Calculated properties

wurtzite-phase ZnO(0001) ALD starting surface with 5.6 bridging hydroxyls (OH) per nm², reaction OH* + CF3COOH → O2CCF3* + H2O (surface group's replacement), 1.08 nm² cell by ωB97M-V//r2SCAN+rVV10 (remark: not checked against measurements; the polar slab has an unscreened field; the product isn't quite the equation's) -> reaction energy with both reactants and products at infinite separation -1.22 eV, reaction energy ΔE, separated reactants → adsorbed products (before desorption) -2.16 eV, desorption energy of the gaseous product 0.94 eV
Rh2Si in Pnma, 0.2 at.% excess Si by RPBE + dilute-defect thermodynamics (remark: the same calculation in r2SCAN missed its lab check on diffusion in compounds) -> Q_eff (Rh vacancy, ∥ c, 300 °C), formation plus migration 1.89 eV, apparent c-axis diffusion activation energy at 300 °C, Si antisite–vacancy complex mechanism, formation plus migration 1.30 eV, Q_eff (Rh interstitial, ∥ c, 300 °C), formation plus migration 5.18 eV, Q_eff (Si interstitial, ∥ c, 300 °C), formation plus migration 2.92 eV
bare W(110), reaction MoOCl4 → MoOCl3* + Cl* at a full inhibitor layer of (dimethylamino)trimethylsilane (bound by SiMe3(NMe2) → SiC5H14N* + ½ H2; 2.0 per nm²), 1.48 nm² cell, gas at 10 Pa by transition-state theory on r2SCAN+rVV10 (remark: not checked against measurements; other bonds change too; the inhibitors move aside, over an unknown barrier; with estimated vibrations) -> log10 of the backward rate constant (s⁻¹) at 400 °C 7.7
RuAl in Pm-3m, Cl trapped at a vacancy of Al, Cl next to 8 Ru and 6 Al by r²SCAN (remark: not checked against measurements; the lone vacancy reconstructs, with one Ru atom moved from its own site to a site of Al) -> E_b of interstitial Cl to the vacancy (no ZPE, E_b > 0 for attraction) 4.17 eV, vacancy trapping energy of interstitial chlorine with zero-point correction (positive when trapping is favorable) 4.21 eV
normal Al-O bond near the interface of a-Al2O3 on a-InGaZn4O7, 2.9 Å into the amorphous Al2O3 from interface 1, total charge 0, reaction: Al-O + H2O → Al-OH + H-O by r²SCAN (remark: one path at one site in one model; the bonds that change differ from those named; not checked against measurements) -> initial-state energy on the reaction path, measured from the bare neutral site and isolated H2O 0.27 eV, E_FS − E(site⁰) − E(H2O, gas) 0.70 eV
gas-phase reaction TaCl4(OMe) → TaCl3(OMe) + Cl by a collision-limit estimate on ωB97M-V//PBE0-D3(BJ) (remark: not checked against measurements) -> upper limit of log10 k∞ (k∞ in s⁻¹) at 200 °C -23.4, upper limit of log10 k∞ (k∞ in s⁻¹) at 300 °C -16.3, upper limit of log10 k∞ (k∞ in s⁻¹) at 400 °C -11.3
imidazole adsorbed on α-cristobalite SiO2(101) with 2.4 OSiMe3 and 2.4 OH per nm², coverage 0.61 per nm², intact by r2SCAN+rVV10 (remark: one of several forms of this termination) -> Bader net charge on the adsorbed molecule or its fragments 0.06 e, adsorption-induced vacuum level shift -0.30 eV
e + WClBr2 → Cl + WBr2+ + 2e (dissociative ionization, gas phase) by B2GP-PLYP-D3(BJ)//ωB97X-D3(BJ) (remark: not checked against measurements) -> thermodynamic threshold energy at 0 K 12.25 eV